{"formula": "Rh7Sn", "sg": "Fm-3m", "xc": "PBEsol", "V/N [Å³/atom]": 14.1}